boron nitride (BN) [#216], vanadium substituting for B, charge -1, spin 3/2, about C3v symmetry, nucleus: B with 4 N at 1.50 to 1.59 Å, 2.57 Å from the atom with the most spin, mean of 3 alike by r2SCAN on HSE06 geometries (remark: in a test radical the isotropic part was over 25% off the all-electron value) → isotropic ¹¹B hyperfine coupling constant 4.00 MHz, axial part b of the boron-11 hyperfine tensor (where A∥ = a + 2b) 1.31 MHz
sinoite (disilicon dinitride oxide), (B$_{\mathrm{Si}}$ + O$_{\mathrm{N}}$) complex, charge +1, spin 1/2, about C1 symmetry, nucleus: B with 1 O at 1.35 Å and 2 N at 1.44 to 1.55 Å, part of the defect, 1.55 Å from the atom with the most spin by PBEsol on HSE06 geometries → isotropic ¹¹B hyperfine coupling constant -11.6 MHz, axial part b of the boron-11 hyperfine tensor (where A∥ = a + 2b) 1.62 MHz, nuclear quadrupole coupling constant of ¹¹B 3.30 MHz, spin-up minus spin-down electron count in the atom's Voronoi cell -0.004 electrons
zincblende gallium arsenide, (B$_{\mathrm{Ga}}$ + Ga$_{\mathrm{As}}$) complex, charge -1, spin 1/2, about Cs symmetry, nucleus: B with 1 Ga at 2.12 Å and 3 As at 2.15 Å, part of the defect, 2.12 Å from the atom with the most spin by r2SCAN on HSE06 geometries (remark: in a test radical the isotropic part was over 25% off the all-electron value) → isotropic ¹¹B hyperfine coupling constant -6.99 MHz, axial part b of the boron-11 hyperfine tensor (where A∥ = a + 2b) -0.19 MHz
3C-SiC [F-43m], B on C's site next to N on C's site, 3C polytype, charge +1, spin 1/2, about Cs symmetry, nucleus: B with 4 Si at 1.91 to 1.98 Å, part of the defect and with the most spin by r2SCAN on HSE06 geometries (remark: in a test radical the isotropic part was over 25% off the all-electron value) → isotropic ¹¹B hyperfine coupling constant 27.8 MHz, axial part b of the boron-11 hyperfine tensor (where A∥ = a + 2b) 20.8 MHz